[r2SCAN and r2SCAN+rVV10] tetragonal Zn2SiTe4 in I-42m: highest polar longitudinal optical phonon frequency = 366 cm^-1
[r2SCAN and r2SCAN+rVV10] monoclinic BaSb2S4 in P2_1/c: highest polar longitudinal optical phonon frequency = 350 cm^-1
[r2SCAN+U and HSE06] Mn3Cr2Si3O12 in Ia-3d: highest polar longitudinal optical phonon frequency = 1002 cm^-1
[r2SCAN and HSE06] cubic ZnNiCr4S8 in F-43m: highest polar longitudinal optical phonon frequency = 388 cm^-1
[r2SCAN and r2SCAN+rVV10] orthorhombic SrLaCuTe2S in Cmcm: highest polar longitudinal optical phonon frequency = 277 cm^-1
[DFT (r2SCAN)] cubic WN2 in Fd-3m: highest polar longitudinal optical phonon frequency = 1076 cm^-1
[r2SCAN+rVV10 and HSE06] tetragonal K4Re2OCl10 in I4/mmm: highest polar longitudinal optical phonon frequency = 874 cm^-1
[r2SCAN and r2SCAN+rVV10] triclinic C7H5NdO7S in P-1: highest polar longitudinal optical phonon frequency = 3566 cm^-1
[DFT (r2SCAN)] BaHfSi3O9 in P-6c2: highest polar longitudinal optical phonon frequency = 1101 cm^-1
[DFT (r2SCAN)] Ba4CaCu2O6(CO3) in Amm2 (remark: Its Cu is formally divalent, but has no moment here. Opposed spins weren't tried, and may lie lower and have a far wider gap, so this state and its values may be false): highest polar longitudinal optical phonon frequency = 1469 cm^-1
[DFT (r2SCAN)] triclinic BaH2SiP4O14 in P-1: highest polar longitudinal optical phonon frequency = 2837 cm^-1
[DFT (r2SCAN)] rhombohedral Mg3InGaO6 in R3m: highest polar longitudinal optical phonon frequency = 705 cm^-1